First-principles data

According to PBE0-D3(BJ), gaseous BiH2(NHtBu) has a min. d(Bi-H) (central atom–ligand) of 1.788 Å, a longest Bi–H coordination distance at the Bi center of 1.803 Å, a Bi-N internuclear separation (center-ligand) of 2.140 Å, an IAO partial charge of the central Bi atom of 0.58 e and a QTAIM charge on the central Bi of 1.06 e.
At the r2SCAN meta-GGA level, sigma-5 (310)[001] symmetric tilt grain boundary in fcc Cu with P impurity (X_Cu substitutional at the GB, distance to GB plane 1.6 Å, one X atom per 0.81 nm²) (remark: this method missed its lab check) shows a solute segregation energy, referenced to a substitutional site in bulk Cu (negative values favour segregation) of -0.29 eV.
At the GGA-PBEsol level, aluminum-doped HfO2 in the polar Pca2_1 phase, Al on 6.25% of cation sites with compensating V_O on 1.56% of O sites (epitaxially strained to the (001) plane of the polar phase at -1% biaxial strain, in its own lowest-energy orientation, single Hf30Al2O63 SQS) (remark: not checked against measurements) shows a min(apc, bpc, cpc) of 4.948 Å, a pseudocubic lattice parameter bpc, with apc ≤ bpc ≤ cpc of 5.062 Å and a longest pseudocubic lattice parameter of 5.167 Å.
According to ωB97M-V//ωB97X-D3(BJ), gaseous SiF(OMe)2 (name: fluorodimethoxosilicon) has a Si 3s character of the vertically ionized orbital of 31 %, a Si 3p character of the vertically ionized orbital of 29 %, an O 2p character of the vertically ionized orbital of 22 %, a F 2p character of the vertically ionized orbital of 6 %, a contribution from outside the free atoms' occupied shells to the orbital emptied by vertical ionisation of 6 % and an RMS radius of the vertically ionized orbital of 1.6 Å.
At the r2SCAN+rVV10 level, Cl adsorbed on clean Al(100), coverage 6.3 nm⁻² (surface unit cell of 1.27 nm²) (remark: a rebuilt layer, which a real surface needn't reach; this method missed its lab check on level shifts) shows a vacuum level relative to the Fermi level of 5.44 eV and a work function change upon surface modification of 1.02 eV.
According to ωB97M-V//ωB97X-D3(BJ), the ionizing electron–CF3CH2OCF2CHF2 collision in the gas phase that yields the CHF2CF2OCH2 cation, a neutral CF3 fragment and 2 free electrons (parent molecule: 1,1,2,2-tetrafluoroethyl 2,2,2-trifluoroethyl ether) has a 0 K thermochemical threshold energy of 11.89 eV.
According to HSE06 ΔSCF on r2SCAN+rVV10 geometries, a Zr atom (in C12H34N4Zr; bonded to 4 N, and to O of the surface) of reacted Zr(NEtMe)4 (turned into C12H34N4Zr (with H2 from the slab, on O)) on SiO2(101) (α-cristobalite, single SiOH: 4.9 nm⁻²) (adsorbate coverage of 0.61 per nm²) (remark: its lab check passed, but had no case like this; its calibration, in a metal, may not carry over; other products may be lower; less sure for a transition metal in a compound) has a Zr 3d5/2 BE (vs. E_vac of the adsorbate-free surface, one-point calibration to experiment) of 186.92 eV.
According to r2SCAN+rVV10, oxygen-deficient m-HfO2, S.G. P21/c, 3.12% of the oxygen sublattice vacant without charge compensation (Hf32O62 cell, energetically most favorable orientation of this phase when held to the polar phase's (001) plane at -2% equibiaxial strain) has a ρ of 10.490 g/cc and an effective frequency of the polar phonons of 368 1/cm.